Calculations on tetragonal ordered Sn0.25Si0.5Ge0.25O2 [P-4m2] ((1+1) SL) with PBEsol yield an E_form of -2.12 eV atom⁻¹.
With PBEsol, we obtain for orthorhombic YCaRbTe3 [Cmcm] (remark: doubtful: it includes the strain energy of another functional's geometry) an E_form of -1.27 eV atom⁻¹.
With PBE+D3(BJ), we obtain for a nanosheet of ZrS2 (2L, parallel orientation, S eclipsing S) a conduction band minimum below the vacuum level of 5.40 eV.
Calculations on a sheet of InBiPBr with PBE+D3 (remark: doubtful: it includes the strain energy of another functional's geometry) yield an E_form of -0.23 eV atom⁻¹.
With PBEsol+D3, we obtain for a sheet of InTe a valence band maximum below the vacuum level of 5.48 eV.
Calculations on a nanosheet of C (2L, parallel orientation, C eclipsing C) with LDA yield a bilayer E_bind per unit area of 0.089 J/m^2.
Calculations on a nanosheet of WTe2 (bilayer, 180° twist, Te above a hollow site) with HSE06 yield a calculated Eg (direct) of 1.623 eV.
Calculations on SrSeS [Cmmm] (1 + 1 superlattice) with r2SCAN yield a mean atomic volume of 29.0 Å³ per atom.
With PBE+D3(BJ), we obtain for a nanosheet of Al2CuS4 (180°-twisted bilayer, S-on-S stacking) a cell length a of 3.545 Å, a mean distance to the closest neighbouring atom of 2.259 Å, a geometric thickness (center to center of the outermost atoms) of 21.62 Å and an interlayer separation d (center to center) of 12.49 Å.
Calculations on monoclinic ordered Hf0.5Zr0.5NbSe4 [P2/m] with r²SCAN+D3(BJ) yield a theoretical density of 6.433 g/cm^3, a mean distance to the closest neighbouring atom of 2.620 Å, a cell length a of 6.285 Å, a b lattice parameter of 3.607 Å, a cell parameter along the c axis of 12.38 Å and a β angle of the conventional unit cell of 90.16 °.
With PBEsol+D3(BJ)+SOC, we obtain for a nanosheet of SnSSe (180°-twisted bilayer, Se-on-Se stacking) a calculated Eg (direct) of 1.141 eV.
Calculations on 1T-HfSe2 with PBE+D3(BJ) yield a G_Hill of 27.61 GPa, a Young's modulus (Voigt–Reuss–Hill average) of 66.51 GPa, a C11 of 121.4 GPa, a C12 of 23.71 GPa, a C13 of 9.23 GPa and a C33 of 48.26 GPa.
With PET-MAD-S 1.6+D3(BJ) (machine-learned potential), we obtain for a nanosheet of HfSSe (bilayer, 0° twist, S atop Se) a bilayer E_bind per unit area of 0.230 J/m^2.
Calculations on trigonal ordered Sn0.5Si0.25Ge0.25C [P3m1] ((2+2) SL) with PBE yield a theoretical density of 5.793 g/cm^3, a mean distance to the closest neighbouring atom of 2.005 Å, a cell length a of 3.385 Å, a cell parameter along the c axis of 22.31 Å, an average distance d_avg from Si to the 4 nearest atoms of 1.996 Å and an average distance d_avg from Ge to the 4 nearest atoms of 2.037 Å.
With GFN1-xTB (tight binding), we obtain for a nanosheet of BP (bilayer, 180° twist, B above a hollow site) a bilayer E_bind per unit area of 0.748 J/m^2.
With PET-MAD-S 1.6+D3(BJ) (machine-learned potential), we obtain for In3Ga3P2As2Sb2 [Pmm2] (1 + 1 superlattice) a θD^el of 266.7 K.